DFT results

With r2SCAN, we obtain for glassy Ge0.85Si0.1La0.05O1.98 (remark: a learned potential made the glass) a static k value of 6.54.
Calculations on glassy Te0.42Ge0.36Se0.22 with r2SCAN (remark: a learned potential made the glass) yield a static k value of 17.2.
Calculations on glassy Hf0.88Si0.12Ox with r2SCAN (remark: a learned potential made the glass) yield a static k value of 16.2.
Calculations on glassy Si0.6Al0.28Mg0.06P0.06O1.83 with r2SCAN (remark: a learned potential made the glass) yield a static k value of 4.45.
With r2SCAN, we obtain for glassy zirconium aluminum hafnium oxynitride (Al/(Zr+Al+Hf) = 0.32, Hf/(Zr+Al+Hf) = 0.21, N/(N+O) = 0.17) (remark: a learned potential made the glass) a static k value of 20.5.
Calculations on amorphous Nb54Ta37Hf9 oxide with r2SCAN (remark: a learned potential made the glass) yield a static k value of 21.9.
Calculations on glassy zirconium hafnium scandium oxynitride (Hf/(Zr+Hf+Sc) = 0.37, Sc/(Zr+Hf+Sc) = 0.11, N/(N+O) = 0.49) with r2SCAN (remark: a learned potential made the glass) yield a static k value of 26.4.
With r2SCAN, we obtain for glassy silicon-hydrogen (73 at.% Si and 27 at.% H, 2.134 g/cc) (remark: a learned potential made the glass) a static k value of 11.8.
Calculations on glassy La0.32Zr0.07Te0.61O1.84 with r2SCAN (remark: a learned potential made the glass) yield a static k value of 18.7.
With r2SCAN, we obtain for glassy Al0.78Sr0.22O1.39 (remark: a learned potential made the glass) a static k value of 9.39.
Calculations on amorphous Al29Ta27Hf25Si19 oxide with r2SCAN (remark: a learned potential made the glass) yield a static k value of 11.6.
With r2SCAN, we obtain for glassy Si0.89Al0.11O1.94 (remark: a learned potential made the glass) a static k value of 4.01.